[Boltzmann equation in r2SCAN] Zn2AlTaN4 [No. 82], temperature: 500, grain: 100: mean lattice thermal conductivity at 500 K by the Boltzmann equation in r2SCAN = 24.47 W/(m K), lattice thermal conductivity in its worst direction at 500 K by the Boltzmann equation in r2SCAN = 24.21 W/(m K), ratio of the best direction's lattice thermal conductivity to the worst's at 500 K by the Boltzmann equation in r2SCAN = 1.03, mean width of the phonons, as a share of their frequency, at 500 K by the Boltzmann equation in r2SCAN = 1.71 %, share of the lattice thermal conductivity that is tunnelling between modes at 500 K by the Boltzmann equation in r2SCAN = 0.81 %, mean lattice thermal conductivity in grains of 100 nm at 500 K by the Boltzmann equation in r2SCAN = 10.36 W/(m K)